HSE06 gives a W substitutional on C in beta-silicon carbide a maximum stable charge state of 2 e and a lowest stable net charge of 0.00 e.

DD-RSH-CAM predicts that a W substitutional on Sn in rutile tin dioxide [P4_2/mnm, tetragonal] (remark: a further charge may be stable) has a maximum stable charge state of 2 e and a lowest stable net charge of 0.00 e.

HSE06 gives Mg in an interstitial position in cubic boron arsenide (remark: a lower state may be missing; a further charge may be stable; this method missed its lab check) a maximum stable charge state of 2 e and a lowest stable net charge of 0.00 e.

HSE06 predicts that a Ru substitutional on Sr in cubic STO (remark: a further charge may be stable) has a maximum stable charge state of 4 e.

DD-RSH-CAM gives a F substitutional on O in t-zirconium dioxide (remark: this method missed its lab check) a maximum stable charge state of 1 e and a lowest stable net charge of -1 e.

HSE06 gives Ti on In's site in ZnInGaO4 [R3m] (remark: a further charge may be stable; this method missed its lab check) a maximum stable charge state of 1 e and a lowest stable net charge of 0.00 e.

HSE06 gives a Fe substitutional on B in hexagonal boron nitride (remark: this method missed its lab check) a maximum stable charge state of 1 e.

DD-RSH-CAM predicts that a P substitutional on Al in ordered Ga0.125Al0.875N [Cm, monoclinic] (alloy with ordered site occupancy, 4b crystallographic site with 4 adjacent nitrogen atoms, 1.89 Å away on average) has a maximum stable charge state of 2 e and a lowest stable net charge of -2 e.

HSE06 predicts that a Mn substitutional on Ga in CuAu-I Ga0.5Al0.5As (chemically ordered alloy) (remark: this method missed its lab check) has a maximum stable charge state of 0.00 e and a lowest stable net charge of -1 e.

DD-RSH-CAM gives a N substitutional on Se in 2H-tungsten diselenide (remark: this method missed its lab check) a maximum stable charge state of 0.00 e and a lowest stable net charge of -1 e.

DD-RSH-CAM gives a Re substitutional on In in ZB indium arsenide (remark: a charge may not be stable; this method missed its lab check) a maximum stable charge state of 2 e.

HSE06 gives a B substitutional on Sb in zinc-blende gallium antimonide (remark: a further charge may be stable) a maximum stable charge state of 0.00 e and a lowest stable net charge of -2 e.